Simulation summary

crystal; system; theory; remark; vertical level above valence band of orthorhombic Hf0.5Zr0.5O2 (charge -1 to 0) [eV]; relaxation energy after the vertical transition (charge -1 to 0) [eV]; mass-weighted displacement ΔQ between the charge states (0/-1) [amu^½ Å]
interstitial H near the interface of orthorhombic Hf0.5Zr0.5O2(100) on amorphous SiO2; 2.7 Å into the amorphous SiO2 from interface 2, bonded to 1 O at charge +1, bonded to 1 Si + 1 Zr at charge -1; HSE06; "one site in one model; a metastable level; its depth differs with its charge; this method missed its lab check; includes rebonding"; 0.08; 2.26; 5.0